compound  case  theory  remark  result
amorphous 10:1:1 indium-gallium-zinc oxide  O atom (bonded to 3 In and 1 Zn; 3.27 Å from the defect) at interstitial H (charge -1; as a hydroxyl; nearest metals Zn at 2.3 Å, Ga at 2.4 Å, In at 2.6 Å, In at 2.6 Å and In at 2.9 Å)  r2SCAN  not checked against measurements; a learned potential made the glass; it may ionize in a larger cell; metals trap two of the electrons, and in HSE06 such forms are almost never as stable as charge +1; includes a lasting rearrangement of the glass; without the cell's charged background, about 0.2 eV higher per unit of positive charge; with the core hole its sign may differ  initial-state O 1s binding-energy shift (relative to its element's mean in the defect-free film) -0.30 eV; initial-state O 1s binding-energy shift (relative to the same atom without the defect) -0.34 eV
2H-tungsten(IV) sulfide  defect pair of a S-site vacancy and S-site Cl, 2H polytype, at the measured lattice, charge -1, atom: W with 4 S at 2.37 to 2.39 Å and 1 Cl at 2.43 Å, 2.4 Å from the defect  r2SCAN  -  Bader charge of W (ground state) 1.08 e; change in the Bader charge of W (from the perfect crystal) -0.28 e
gas-phase dissociative ionization e⁻ + InMe3(NHMe2) → InMe2(NHMe2) + CH3⁺ + 2 e⁻  -  PBE0-D3(BJ)//ωB97X-D3(BJ)  not checked against measurements  thermochemical threshold energy at 0 K 12.73 eV
wurtzite AlN with Mg on 4.17% of the cation sites and V on 2.08% of the cation sites  stress-free, one quasi-random Al45Mg2VN48 cell, uniform polarization reversal through the layered hexagonal structure  PBEsol  the same calculation in r2SCAN+rVV10 missed its lab check; real films switch at far lower fields  intrinsic coercive field from the path's steepest slope (forward) 24.4 MV/cm; intrinsic coercive field from the path's steepest slope (backward) 24.3 MV/cm
(101) face of alpha-cristobalite SiO2 carrying 4.9 hydroxyls per square nanometre as single silanols  N atom (in C6H19GaN3; bonded to 2 C and Ga; accepting an H bond from O) of reacted Ga(NMe2)3 (turned into C6H19GaN3 (with H from the slab, on O)), coverage 0.61 per nm²  HSE06 ΔSCF on r2SCAN+rVV10 geometries  not checked against measurements; other products may be lower  core-level N 1s binding-energy shift (relative to N bonded to 2 C and Ga in gaseous Ga(NMe2)3) 0.83 eV
a free-standing (011) film of 12 cation layers cut from polar orthorhombic (Pca21) Hf0.5Zr0.5O2  polar axis c, Hf and Zr in alternate planes, with 1 × (OH⁻ added on the positive face and H⁺ added on the negative face) per 37 Å² cell  r2SCAN+rVV10  not checked against measurements  polar displacement in the film's middle as a share of the bulk's (along the bulk's direction) 104 %; polar displacement of the cations relative to the anions in the film's middle (in-plane magnitude) 0.204 Å; polar displacement of the cations relative to the anions in the film's middle (toward the positive face) 0.219 Å
Al(CH3)2Cl2(ads) → Al(CH3)Cl2(ads) + CH3(ads) on mixed-terminated (Al/Ni) NiAl(110)  -  optB88-vdW//rev-vdW-DF2  the same calculation in rev-vdW-DF2 missed its lab check; an earlier saddle may be higher; only an estimate, as no saddle converged  activation barrier from the adsorbed reactant 1.02 eV
amorphous In-Zn oxide (In:Zn = 1:2)  random atom, defect-free  HSE06 ΔSCF on r2SCAN geometries  not checked against measurements; a learned potential made the glass  core-level In 3d binding-energy shift (relative to its element's mean in the defect-free film, mean over 4 sites) 0.01 eV; core-level In 3d binding-energy shift (relative to its element's mean in the defect-free film, lowest of 4 sites) -0.22 eV; core-level In 3d binding-energy shift (relative to its element's mean in the defect-free film, highest of 4 sites) 0.23 eV; scatter (1σ) of the core-level In 3d binding-energy shift (over 4 sites) 0.20 eV; core-level O 1s binding-energy shift (relative to its element's mean in the defect-free film, mean over 16 sites) 0.04 eV; core-level O 1s binding-energy shift (relative to its element's mean in the defect-free film, lowest of 16 sites) -0.43 eV
pre-reaction complex of the gas-phase insertion TaBr5 + SiH2 → Ta(SiH2Br)Br4  singlet  ωB97M-V//ωB97X-D3(BJ)  not checked against measurements  enthalpy at 298 K relative to the separated reactants -118.3 kJ/mol
otherwise H-terminated Si(001)-(2×1) with rebonded SB steps  reaction Sb(CH3)3(g) → Sb(CH3)2* + CH3* (dissociative adsorption) at two neighbouring rebonded atoms at a step's foot (bare Si and bare Si), 4.73 nm² cell  transition-state theory on RPBE//r2SCAN+rVV10  r2SCAN+rVV10 missed its lab check on barriers  log10 of the rate of crossing the barrier in s⁻¹ (from the gas at 1 Torr, per free site, 400 °C) -4.1; log10 of the rate of crossing the barrier in s⁻¹ (from the gas at 1 Torr, per free site, 600 °C) -2.9; log10 of the rate of crossing the barrier in s⁻¹ (from the gas at 1 Torr, per free site, 800 °C) -2.1; log10 of the rate of crossing the barrier in s⁻¹ (from the gas at 1 Torr, per free site, 1000 °C) -1.6; log10 of the rate constant of crossing the barrier in s⁻¹ (from the adsorbed state, 400 °C) 2.6; log10 of the rate constant of crossing the barrier in s⁻¹ (from the adsorbed state, 600 °C) 4.9
CHCHC adsorbed on the N/Ti-terminated TiN(100) surface  -  rev-vdW-DF2  -  net Bader charge on the adsorbate -0.65 e; work function change on adsorption (one adsorbate per 1.07 nm²) 0.44 eV; highest harmonic wavenumber of the adsorbate 3000 cm-1
amorphous In-Zn oxide (In:Zn = 1:1)  O atom (bonded to 4 In; 2.73 Å from the defect) at interstitial H (charge -1; as H on metal; nearest metals Zn at 1.7 Å, In at 1.8 Å, In at 3.1 Å, Zn at 3.1 Å and In at 3.3 Å)  LAK on r2SCAN geometries  such values missed their lab check; a learned potential made the glass; usually not the lowest form at this charge; includes a lasting rearrangement of the glass  quadrupole coupling C_Q of ¹⁷O -2.46 MHz
Si(OEt)4 adsorbed on Ru(0001), with a full layer of H in fcc hollows  coverage 0.99 per nm², intact  r2SCAN+rVV10  not checked against measurements  adsorption energy (negative if bound) -0.99 eV
β-Si3N4(0001) with 6.0 Si-H and 6.0 NH per nm²  surface N atom (bonded to 3 Si; 1.6 Å below the surface's top heavy atom; one of 12 alike)  HSE06 ΔSCF on r2SCAN+rVV10 geometries  its lab check passed, but had no case like this  core-level N 1s binding energy (from the vacuum level, calibrated to one measured line) 401.51 eV
pristine W(110)  reaction [C4H10O3Si]H* + MoCl5 → [C4H10O3Si]MoCl4* + HCl at a full inhibitor layer of butyltrihydroxysilane (bound by Si(nBu)(OH)3 → SiC4H11O3* + ½ H2; 5.4 per nm²), 1.48 nm² cell, gas at 10 Pa  transition-state theory on rev-vdW-DF2//r2SCAN+rVV10  not checked against measurements; each molecule is taken to wait as the bound ion; from a constrained structure, not a true saddle; the adsorbed precursor is ionized, so this holds only at about one per cell; with estimated vibrations  log10 of the net rate per site in s⁻¹, ignoring competing reactions (250 °C) -12.9; log10 of the net rate per site in s⁻¹, ignoring competing reactions (400 °C) -9.4; log10 of the net rate per site in s⁻¹, ignoring competing reactions (550 °C) -8.0
SiH3Cl adsorbed on the Si-terminated NbSi2(10-12) surface  -  detailed balance with unit sticking on r2SCAN+rVV10//rev-vdW-DF2  the same calculation in rev-vdW-DF2 missed its lab check on binding energies; some starts fell apart, so it may be short-lived  log10 of the desorption rate constant in s⁻¹ (200 °C) 5.9; log10 of the desorption rate constant in s⁻¹ (300 °C) 7.7; log10 of the desorption rate constant in s⁻¹ (400 °C) 9.0